Simulation summary

perovskite rubidium copper trifluoride [I4/mcm, tetragonal], (100) slab, 11.8 Å film by PBEsol → surface energy 0.33 J/m2
AsRuSe [P2_1/c, monoclinic], (001) slab, 8.5 Å film by PET-OMat-S (machine-learned potential) → surface energy 0.79 J/m2
NZr3 [R-3c, rhombohedral], (11-20) slab, 14.0 Å film by vdW-DF-cx (remark: doubtful: it includes the strain energy of another functional's geometry) → surface energy 2.62 J/m2
C2OTi4 [C2/m, monoclinic], (001) slab, 4.6 Å film by MACE-MPA-0 (machine-learned potential) → surface energy 2.10 J/m2
Ba2CaWO6 (barium calcium tungstate) [Fm-3m, cubic], (110) slab, 8.9 Å film by PET-OMAD-S (machine-learned potential) → surface energy 1.02 J/m2
AgBiCa [P6_3mc, hexagonal], (10-10) slab, 8.3 Å film by LDA (remark: doubtful: it includes the strain energy of another functional's geometry) → surface energy 0.96 J/m2
Pd3Se [Cmcm, orthorhombic], (100) slab, 3.8 Å film by optB88-vdW (remark: doubtful: it includes the strain energy of another functional's geometry) → surface energy 1.43 J/m2
Al3Ir [P6_3/mmc, hexagonal], (0001) slab, 3.9 Å film by HSE06 (remark: doubtful: it includes the strain energy of another functional's geometry) → surface energy 1.84 J/m2
Co4PdSc5 [P4/mmm, tetragonal], (101) slab, 9.1 Å film by BEEF-vdW (remark: doubtful: it includes the strain energy of another functional's geometry) → surface energy 2.06 J/m2
IrTiZn2 [P2_1/m, monoclinic], (100) slab, 9.9 Å film by LDA (remark: doubtful: it includes the strain energy of another functional's geometry) → surface energy 1.63 J/m2
ordered Hg0.5Zn0.5Se0.5Te0.5 [P3m1, trigonal], (11-20) slab, 4.3 Å film by r2SCAN → surface energy 0.14 J/m2
CoFe2Se4 [C2/m, monoclinic], (010) slab, 5.2 Å film by PBEsol → surface energy 0.66 J/m2
Hf2NiZr [P4/mmm, tetragonal], (110) slab, 6.7 Å film by mBEEF (remark: doubtful: it includes the strain energy of another functional's geometry) → surface energy 1.69 J/m2
Al2Si2Yb [P-3m1, trigonal], (11-20) slab, 12.4 Å film by PET-OMat-S (machine-learned potential) → surface energy 0.99 J/m2
CsPbBiCl6 [P312], (11-20) surface, 11.0 Å film by r2SCAN → surface energy 0.15 J/m2
Au2Ag [I4/mmm], (001) surface, 12.3 Å film by BEEF-vdW → surface energy 0.76 J/m2
LaMgPd2Zn [I-4m2, tetragonal], (100) slab, 6.0 Å film by PBEsol → surface energy 1.19 J/m2
Ni5Pd2Pt2 [C2/m, monoclinic], (100) slab, 10.4 Å film by HISS (remark: doubtful: it includes the strain energy of another functional's geometry) → surface energy 1.57 J/m2
InLaY2 [I-4m2, tetragonal], (100) slab, 7.1 Å film by r2SCAN → surface energy 0.92 J/m2
BiCs2F6 [Fm-3m, cubic], (110) slab, 9.9 Å film by SevenNet-0 (machine-learned potential) → surface energy 0.06 J/m2
ordered Ga0.5Al0.5BP2 [Cm, monoclinic], (010) slab, 8.7 Å film by r2SCAN+D3(BJ)-ATM → surface energy 1.14 J/m2
AlCHf2 MAX phase, (10-10) slab, 8.4 Å film by HSE06 (remark: doubtful: it includes the strain energy of another functional's geometry) → surface energy 2.54 J/m2
ordered In0.2Al0.8As0.4Sb0.6 [Cm, monoclinic], (010) slab, 6.4 Å film by HSE06 → surface energy 0.63 J/m2
Fe2C [Pbcm], (010) surface, 7.3 Å film by SevenNet-0 (machine-learned potential) → surface energy 2.88 J/m2